First-principles data

[DFT-LDA] InGaN2 in P3m1, -1.5% biaxial strain parallel to (0001): E_strain = 6.190 meV/atom, mean biaxial stress (tension positive) = -5.050 GPa
[PET-OMat-S (machine-learned potential)] TeO2 in P43212, -1.6% biaxial strain in the (001) plane: E_strain = 1.856 meV/atom, mean biaxial stress (tension positive) = -1.211 GPa
[EAM (force field)] Pt2NiAg2Cu7 in Pmm2, +2% biaxial strain parallel to (001): E_strain = 2.566 meV/atom, mean biaxial stress (tension positive) = 1.507 GPa
[MACE-MPA-0 (machine-learned potential)] YSiGeNbS8 in I-4m2, -1% biaxial strain parallel to (001): E_strain = 1.164 meV/atom, mean biaxial stress (tension positive) = -0.856 GPa
[DFT (PBEsol)] ScMn2Sb2 in P-3m1, +2.4% biaxial strain in the (0001) plane, other dimensions held (remark: doubtful): E_strain = 10.91 meV/atom
[DFT (PBEsol)] RuNiSi2 in P2_1, [001] axis strained by -3%, remaining dimensions unchanged: E_strain = 13.85 meV/atom, σ_uniaxial (tensile > 0) = -12.64 GPa
[MACE-MPA-0 (machine-learned potential)] Ti2Ni2GeSi3 in Pm, -1% uniaxial strain along [100]: E_strain = 0.527 meV/atom, σ_uniaxial (tensile > 0) = -1.194 GPa
[EAM (force field)] FeCo3Ni in Cm, (001) biaxial strain, ε_∥ = -2.25%, ε_⊥ = 0: E_strain = 14.08 meV/atom, mean biaxial stress (tension positive) = -9.685 GPa
[DFT (PBEsol)] Si2GeO6 in C2, +2.4% biaxial strain parallel to (001): E_strain = 2.924 meV/atom, mean biaxial stress (tension positive) = 1.681 GPa
[non-SCC DFTB (tight binding)] SiO2 in P6_222, +3% biaxial strain parallel to (10-10): E_strain = 15.63 meV/atom, mean biaxial stress (tension positive) = 6.394 GPa
[PET-MAD-S 1.6 (machine-learned potential)] Zr2Mo2C3Si in P63mc, -1% uniaxial strain along [0001]: E_strain = 0.752 meV/atom, σ_uniaxial (tensile > 0) = -1.923 GPa
[SevenNet-0 (machine-learned potential)] Zr2CN in R-3m, +1.5% biaxial strain in the (0001) plane, other dimensions held: E_strain = 9.356 meV/atom, mean biaxial stress (tension positive) = 7.594 GPa
[PET-OMat-S (machine-learned potential)] Ca5ZnO6 in P-6m2, +1.5% biaxial strain parallel to (0001): E_strain = 3.525 meV/atom, mean biaxial stress (tension positive) = 2.253 GPa
[PBE+D3] Cs2SnBrI5 in I4mm, -1.2% biaxial strain parallel to (001): E_strain = 0.789 meV/atom, mean biaxial stress (tension positive) = -0.254 GPa
[PET-MAD-S 1.6+D3(BJ) (machine-learned potential)] Ga2TeSe in P6_3mc, +3% biaxial strain parallel to (0001): E_strain = 14.15 meV/atom, mean biaxial stress (tension positive) = 2.658 GPa
[MACE-MPA-0+D3(BJ) (machine-learned potential)] α-quartz BeF2 in P3121, +1.5% biaxial strain in the (0001) plane, other dimensions held: E_strain = 1.118 meV/atom, mean biaxial stress (tension positive) = 1.006 GPa